Calculated properties

- elementary step NH2NH* + * → NHNH* + H* on Ru(10-11): harmonic transition-state theory on r2SCAN+rVV10//rev-vdW-DF2 (remark: the same calculation in rev-vdW-DF2 missed its lab check on barriers) log10 of the forward rate constant in s⁻¹ (200 °C) 6.3, log10 of the forward rate constant in s⁻¹ (300 °C) 7.5, log10 of the forward rate constant in s⁻¹ (400 °C) 8.3, log10 of the backward rate constant in s⁻¹ (300 °C, per site at unit coverages) -0.3